Computed values

We ran HISS on an O vacancy with added NH near the interface of amorphous SiO2 on amorphous InGaZnO4 (model 2) (0.5 Å into the amorphous InGaZnO4 from interface 1) (remark: one site in one model; includes a wider rearrangement of the stack; not checked against measurements) and found that its NH-radical binding energy (bound if >0), q = +1 before and after binding is 4.32 eV, its NH-radical binding energy (bound if >0), q = 0 before and after binding is 5.60 eV and its NH binding energy E$_{b}$ (vs. free radical, E$_{F}$ at the a-InGaZnO$_{4}$ CBM, positive = bound) is 5.60 eV.
When an O-vacancy defect with NH added, near the a-HfO$_{2}$/a-In$_{2}$O$_{3}$ heterointerface (in the amorphous HfO$_{2}$, 0.0 Å away from interface 1) is calculated with r²SCAN (remark: one site in one model; a lower structure may be missing; the passivant doesn't stay bonded at the defect; includes a wider rearrangement of the stack; its depth differs with its charge; not checked against measurements), the E$_{bind}$(NH) (relative to the isolated radical, Fermi energy at the VBM of amorphous In$_{2}$O$_{3}$, positive if exothermic) is 3.71 eV and the energy released on attaching a gas-phase NH radical with E$_{F}$ midway between the VBM and CBM of amorphous In$_{2}$O$_{3}$ is 2.72 eV.